crystal & symmetry & case & functional & remark & surface energy σ [J/m²] \\
\hline
F2 O2 Rb1 (100) surface & C2/m & thickness t = 10.0 Å & LDA & doubtful: it includes the strain energy of another functional's geometry & 0.07 \\
As2 B2 Ga1 Sb1 (100) surface & Imm2 & thickness t = 7.1 Å & PET-MAD-S 1.6 (machine-learned potential) & - & 0.80 \\